Computed values

Within r²SCAN+rVV10//rev-vdW-DF2, an adlayer of cod on Al/Ir-terminated IrAl(110) (1.79 nm² cell, cod: 1,5-cyclooctadiene) (remark: not checked against measurements) is found to have a mean adsorption energy per adsorbate (negative if bound) (0.6 per nm²) of -2.26 eV, a mean adsorption energy per adsorbate (negative if bound) (1.1 per nm²) of -2.14 eV, a mean adsorption energy per adsorbate (negative if bound) (1.7 per nm²) of -1.85 eV, a mean adsorption energy per adsorbate (negative if bound) (2.2 per nm²) of -1.72 eV, a mean adsorption energy per adsorbate (negative if bound) (2.8 per nm²) of -1.61 eV and a mean adsorption energy per adsorbate (negative if bound) (3.4 per nm²) of -1.27 eV. Within PBEsol at r²SCAN's lattice, $\mathrm{Li_{i}}$ in Si-I (T$_d$ configuration in charge state +1) is found to have a mean distance from Li to 4 Si neighbours (for the defect's Li, 64-site cell, one k-point) of 2.443 Å. Within RPBE//rev-vdW-DF2, the dissociation of adsorbed Ti(NH)Br$_4$ into adsorbed Ti(NH)Br$_3$ and Br on the N/Ti-terminated TiN(100) surface (remark: this method puts whole depositions too far uphill) is found to have a reaction energy (each species adsorbed separately) of -0.87 eV. tetragonal (P42/nmc) ZrO2 with Sm on 6.25% of the cation sites and compensating vacancies on 1.56% of the O sites (stress-free, one quasi-random Zr30Sm2O63 cell) was studied in r²SCAN+rVV10 (remark: this method missed its lab check), where its energy relative to the polar Pca21 phase equals -2.0 meV per formula unit.